{"compound": "ordered Ge0.5SiSn0.5C", "space_group": "I-4m2, #119", "method": "LDA", "density of states within about 0.4 eV of the Fermi level [states/eV per atom]": 0.129}
{"compound": "TiSi", "space_group": "Cmmm", "system": "(010) surface, 10.3 Å film", "method": "GGA-PBEsol", "density of states within about 0.2 eV of the Fermi level [states/eV per atom]": 0.735}